Calculated properties

Q: What does HSE06 on r2SCAN geometries give for a Zn atom (bonded to 4 O; 2.16 Å from the defect) at an O vacancy (charge 0; the missing O was bonded to 1 In, 1 Ga and 1 Zn; nearest metals Zn at 2.2 Å, In at 2.2 Å, Ga at 2.6 Å, Zn at 3.2 Å and Zn at 3.3 Å) in reduced-density amorphous InGaZnO4 (ρ = 5.53 g cm⁻³) (remark: such values missed their lab check; a learned potential made the glass; it may ionize in a larger cell)?
A: The C_Q(⁶⁷Zn) is -34.2 MHz.